When NaTePO5 [P-1] is calculated with PBEsol, the optical transition energy (median) is 7.974 eV.
We ran HSE06 on Zn2Y3InGe2N8 [C2] and found that its optical transition energy (median) is 7.032 eV.
When Ba4 Ge3 N8 Si1 [P-4] is calculated with r2SCAN50, the optical transition energy (median) is 11.14 eV.
When ordered Zn0.5Cd0.5Se [Pmn2_1] is calculated with PBEsol, the optical transition energy (median) is 4.653 eV and the ΔE_mix vs. P42/mnm ZnSe and P42/mnm CdSe is 16.54 meV atom⁻¹.